First-principles data

According to PBE0, zinc-blende GaAs (F-43m) (+3% uniaxial strain along [001], other dimensions held) has a theoretical electronic band gap of 1.61 eV. When unstrained GaAs (F-43m) is measured, the band gap is 1.4 eV (300 K).
According to HSE06, aluminium nitride (No. 216) has a theoretical electronic band gap of 4.57 eV. Measurements on it find a band gap of 5.4 eV (zincblende, indirect).
According to HSEsol, CaAuSb (P63/mmc) has a theoretical electronic band gap of 0.00 eV.
At the revPBE level, GaBNP (P3m1) shows a theoretical electronic band gap of 0.57 eV.